Compound, Symmetry, Case, Functional, Result
MoAgP2S6, P2/c, -, r²SCAN+rVV10, density of states within about 0.4 eV of the Fermi energy 0.177 states/eV per atom
Ga3In3PSb5, Pmm2, -3.6% isotropic strain within the (001) plane, N12-SX, calculated band gap E_g 0.0 eV